formula & symmetry & theory & remark & highest zone-center phonon [cm-1] \\
\hline
MgLaSc2Pd4 & R-3m & PBEsol & without LO-TO splitting & 308 \\